Simulation summary

At the PBEsol on HSE06 geometries level, the complex formed by lutetium incorporated on the hafnium sublattice and tantalum incorporated on the hafnium sublattice in baddeleyite-type hafnium oxide (charge -1, spin 1/2, about C1 symmetry, nucleus: Lu with 7 O at 2.15 to 2.35 Å, part of the defect, 3.3 Å from the atom with the most spin) shows a net spin on the atom (in its Voronoi cell) of 0.002 electrons.
According to HSE, the complex formed by germanium incorporated on the zirconium sublattice and yttrium incorporated on the zirconium sublattice in monoclinic zirconia (space group P2$_{1}$/c, monoclinic) (charge 0, spin 1/2, about C1 symmetry, nucleus: Y with 7 O at 2.16 to 2.59 Å, part of the defect, 4.55 Å from the atom with the most spin) (remark: a lower, rearranged state exists) has a net spin on the atom (in its Voronoi cell) of 0.005 electrons, a net s spin on the atom (in its PAW sphere) of 0.001 electrons, a net p spin on the atom (in its PAW sphere) of 0.005 electrons, a net d spin on the atom (in its PAW sphere) of 0.002 electrons and a net f spin on the atom (in its PAW sphere) of 0.001 electrons.